Within HSE06-D3(BJ)//r2SCAN+rVV10, the reaction O-Co(iPr-amd)* + H2O + H2O → O-Co(OH)* + HiPr-amd + H2O (co-reactant's ligand exchange; following O-H* + Co(iPr-amd)2 → O-Co(iPr-amd)* + HiPr-amd; the grafted Co is bonded to one O and one OH of the surface; iPr-amd = N,N'-diisopropylacetamidinato) on α-cristobalite SiO2(101) with 4.9 single Si-OH groups per nm² (1.63 nm² supercell) (remark: r2SCAN+rVV10 missed its lab check on barriers; the reference surface isn't in its lowest form; the reference surface relaxed to a lower form) is found to have a surface reaction barrier from the adsorbed reactant, E_act of 0.32 eV, a saddle-point energy relative to the separated reactants of -0.95 eV, a reverse barrier height with respect to the products in their adsorbed state of 0.35 eV and an effective energy barrier including the desorption step (largest climb from any state to any later state) of 2.35 eV.
Within r2SCAN+rVV10, the etch step (*Ge)SiI3 + H2O(g) → *GeH + SiI3(OH)(g) (H2O breaking the last Si-Ge back bond) on Ge(111), with one H on each top Ge atom (1.25 nm² cell) (remark: this method missed its lab check on barriers) is found to have an E(TS) − E(adsorbed reactants) of 1.68 eV, a relative TS energy (separated reactants = 0) of 1.43 eV, an energy barrier for the back reaction from the adsorbed product complex of 2.14 eV and an overall Ea (max. rise from any state to a later one, incl. desorption) of 1.68 eV.
The reaction Si-O + H2 → Si-H + H-O of one molecule with one Si-O bond in vitreous La2Si2O7 (for cleavage of one typical Si–O bond of length 1.63 Å, Si center bound to 4 O, departing O bound to 1 Si and 2 La, angles at O of 103° and 134° to the bond) was studied in PBE0-D3(BJ) on r2SCAN+rVV10 geometries (remark: barely checked against measurements; a learned potential made the glass; other bonds change too; probably about 0.2 eV too low, to judge by coupled cluster on molecules; the search is unsure in glasses with a metal; the highest of 2 saddles; includes the molecule's move from another atom, where it may react more easily), where its reaction barrier measured from the molecule's most stable state beside the bond equals 1.94 eV.
Within HSE06-D3(BJ)//r2SCAN+rVV10 with a ωB97M-V cluster correction, the reaction N-H* + Ti(OMe)4 → N-Ti(OMe)3* + MeOH (first ligand exchange) on β-Si3N4(0001) with respective NH2 and NH surface densities of 6.0 and 6.0 nm⁻² (cell area 1.50 nm²) (remark: r2SCAN+rVV10 missed its lab check on barriers) is found to have an E(TS) − E(adsorbed reactants) of 0.77 eV, a relative energy of the TS (separated reactants = 0) of -0.20 eV, a back-reaction barrier from the surface-bound products of 0.41 eV and an overall Ea (max. rise from any state to a later state, incl. desorption) of 0.88 eV.